Simulation summary

With DFT (r2SCAN), we obtain for Mg2PtSi [No. 194] a total magnetic moment per atom of 0.00 μB per atom.
With r²SCAN+rVV10, we obtain for Ca2P2O7·2H2O [P-1] a total magnetic moment per atom of 0.00 μB per atom.
With hybrid DFT (HSE06), we obtain for orthorhombic perovskite GdGaO3 a total magnetic moment per atom of 0.00 μB per atom.
With r²SCAN+rVV10, we obtain for BiInSe3 [No. 11] a total magnetic moment per atom of 0.00 μB per atom.
With DFT (r2SCAN), we obtain for B1 CeN (remark: the magnetic order is undecided) a total magnetic moment per atom of 0.34 μB per atom.
With hybrid DFT (HSE06), we obtain for double perovskite La2MgGeO6 a total magnetic moment per atom of 0.00 μB per atom.
Calculations on AlSi6As [No. 160] with r²SCAN+rVV10 yield a total magnetic moment per atom of 0.00 μB per atom.
Calculations on CdMnS2 [No. 156] with DFT (r2SCAN) yield a total magnetic moment per atom of 0.00 μB per atom.